Calculated properties

[r2SCAN with HSE06 band edges] IrSb₂ (P2₁/c), interstitial H (Hᵢ) (remark: further charges may be stable): trap level Et − Ev (-1/+1) = 0.63 eV, trap depth Ec − Et (-1/+1) = 0.13 eV
[r2SCAN with HSE06 band edges] Li₂CN₂ (lithium cyanamide) (I4/mmm), interstitial H (Hᵢ): trap level Et − Ev (-1/+1) = 2.78 eV, trap depth Ec − Et (-1/+1) = 2.11 eV